formula  system  method  remark  Bader atomic charge of the Cu atom taking part in the reaction, at the transition state [e]  Bader atomic charge of the Ru atom taking part in the reaction, at the transition state [e]  Bader atomic charge of the C atom taking part in the reaction, at the transition state [e]
Cu (111), bare  reaction Ru(tmm)(CO)3 → Ru(tmm)(CO)2* + CO* (Ru(tmm)(CO)3 = tricarbonyl(trimethylenemethane)ruthenium) at a full inhibitor layer of pyridine (bound by pyridine → C5H4N* + ½ H2; 4.7 per nm²), less one molecule per cell,, 1.48 nm² supercell  r2SCAN+rVV10  an unconfirmed saddle; the inhibitors move aside, over an unknown barrier  0.12  0.75  0.62